Formula & System & Functional & Remark & Result \\
\hline
pristine GaAs(110) & surface As atom (bonded to 3 Ga, and to Ti of the adsorbate; 0.4 Å below the adsorbate-free surface's top heavy atom) beside intact adsorbed TiCl4, coverage 0.74 per nm² & PBEsol ΔSCF on r²SCAN+rVV10 geometries & its lab check passed, but had no case like this & core-level As 3d5/2 binding-energy shift (relative to the substrate's own line) 0.13 eV \\
adsorbate-free Ge(100) with buckled Ge-Ge dimers in a p(2×2) arrangement & As atom (bonded to 3 H, and to Ge of the surface) of intact adsorbed AsH3, coverage 0.78 per nm² & PBEsol ΔSCF on r²SCAN+rVV10 geometries & not checked against measurements; at best metastable, as a reacted form is lower & core-level As 3d5/2 binding-energy shift (relative to As bonded to 3 H in gaseous AsH3) -0.86 eV \\
bare β-Si3N4(0001) & As atom (bonded to 3 H, and to Si of the surface) of intact adsorbed AsH3, coverage 0.67 per nm² & PBEsol ΔSCF on r²SCAN+rVV10 geometries & not checked against measurements; the surface is metastable, as it has a lower form; at best metastable, as a reacted form is lower & core-level As 3d5/2 binding-energy shift (relative to As bonded to 3 H in gaseous AsH3) 0.22 eV \\
bare Ta(110) & As atom (bonded to 4 Ta of the surface) of reacted AsH3 (split into As (on Ta) and 3 × H (on Ta)), coverage 0.81 per nm² & r²SCAN ΔSCF on r²SCAN+rVV10 geometries & not checked against measurements; other products may be lower & core-level As 3d5/2 binding-energy shift (relative to As bonded to 3 H in gaseous AsH3, after adding the adsorbate-free surface's work function) -4.39 eV; initial-state part of the As 3d5/2 shift (relative to As bonded to 3 H in gaseous AsH3, after adding the adsorbate-free surface's work function) -0.16 eV; final-state (screening) part of the As 3d5/2 shift (relative to As bonded to 3 H in gaseous AsH3, after adding the adsorbate-free surface's work function) -4.23 eV \\
bare In0.5Ga0.5As(110) & surface As atom (bonded to 2 Ga and In, and to Si of the adsorbate; 0.5 Å below the adsorbate-free surface's top heavy atom) beside reacted SiCl4 (split into Cl3Si (on As) and Cl (on Ga)), coverage 0.69 per nm² & PBEsol ΔSCF on r²SCAN+rVV10 geometries & its lab check passed, but had no case like this; the alloy is an ordered stand-in; other products may be lower & core-level As 3d5/2 binding-energy shift (relative to the substrate's own line) 0.58 eV \\